Simulation summary

bare NiSi(010), in the setting Pnma, whose b is the shortest axis, Cl atom (bonded to Si of the surface; one of 2 alike) of reacted SOCl2 (split into OS (on Ni and Si) and 2 × Cl (on Si)), coverage 0.89 per nm² | r2SCAN on r2SCAN+rVV10 geometries (remark: the thin slab distorts; the surface is metastable, as it has a lower form; other products may be lower) | Bader charge of Cl (ground state): -0.73 e | Bader charge of Cl (with the core hole, counting its charge): -0.07 e | adsorbate's gain of Bader electrons with the core hole (which overstates the charge transfer): 0.44 | range of the initial-state Cl 2p3/2 shifts over the like atoms (highest less lowest): 0.09 eV
Ru(0001), with a full layer of H in fcc hollows, surface Ru atom (bonded to 2 H and 9 Ru, and to O of the adsorbate; 0.1 Å above the adsorbate-free surface's top heavy atom; one of 3 alike) beside reacted O3 (split into H2O2 (with H2 from the slab, on Ru) and O (on Ru)), coverage 0.99 per nm² | r2SCAN+rVV10 (remark: other products may be lower) | shortest bond length Ru-H: 1.86 Å | longest bond length Ru-H: 1.87 Å | shortest bond length Ru-Ru: 2.58 Å | longest bond length Ru-Ru: 2.76 Å | bond length Ru-O (to the adsorbate): 2.05 Å
Cu(111) + 6.1 S/nm² (adsorbed on the bare surface), 0.66 nm² cell | RPBE//r2SCAN+rVV10 (remark: r2SCAN+rVV10 missed its lab check on level shifts) | work function: 5.70 eV | change in work function from the unmodified surface: 1.04 eV
H-terminated Si(001)-(2×1) with nonrebonded SB steps, reaction Si2H6(g) + H* → SiH3* + SiH4(g) (exchange with a surface group; the molecule's Si atom gives one of its own H atoms to the leaving group, and takes the surface's) at a surface Si atom at a step's edge, 4.73 nm² cell | ωB97M-V//r2SCAN+rVV10 with a CCSD(T) cluster correction (remark: not checked against measurements) | activation barrier (from the adsorbed state): 1.88 eV | transition-state energy (relative to the separated reactants): 1.48 eV | reverse barrier (from the adsorbed products): 1.96 eV | overall barrier (largest rise from any state to a later one, desorption included): 1.88 eV
non-crystalline In-Zn oxide of metal composition In:Zn = 1:1, O atom (bonded to 1 In and 2 Zn; to 3 In and 1 Zn without the defect; 1.49 Å from the defect) at interstitial H (charge -1; as a hydroxyl; nearest metals Zn at 2.5 Å, Zn at 2.6 Å, Zn at 2.7 Å, In at 2.8 Å and Zn at 3.0 Å) | HSE06 on r2SCAN geometries (remark: such values missed their lab check; a learned potential made the glass; it may ionize in a larger cell; metals trap two of the electrons, and in HSE06 such forms are almost never as stable as charge +1; includes a lasting rearrangement of the glass) | quadrupole coupling C_Q of ¹⁷O: -2.48 MHz
HfO2 (amorphous), one H2 molecule, at one cell's bottleneck, in a ring of 4 Hf and 4 O atoms, centred 1.61 Å from the nearest atom of the undisturbed glass, closest contact H to O 1.82 Å | r2SCAN+rVV10 (remark: a learned potential made the glass; for the intact gas, which may also react with the glass) | length of the hop over the barrier: 2.6 Å | largest net move of an atom of the glass in the hop over the barrier: 0.5 Å | barrier of that single hop from its shallower side (at coarser settings): 0.06 eV | barrier of that single hop from its deeper side (at coarser settings): 1.05 eV
α-Al2O3 (#167), substitutional mercury impurity at the aluminum site, in its lowest form at each charge | r²SCAN (remark: the supercell may bias an open shell's anisotropy; not checked against measurements) | slope of the formation energy with tensile biaxial strain in the (001) plane (charge 0): -371 meV/% | slope of the formation energy with tensile strain under uniaxial stress along [100] (charge 0, minimum over orientations): -159 meV/% | slope of the formation energy with tensile strain under uniaxial stress along [100] (charge 0, maximum over orientations): -107 meV/%
amorphous gallium zinc oxide (Ga:Zn = 2:1 in atomic ratio) with interstitial hydrogen, mean over O sites bonded to 2 Ga + 1 Zn | r²SCAN (remark: a learned potential made the glass; not checked against measurements) | energy relative to the average O site (charge +1): 0.01 eV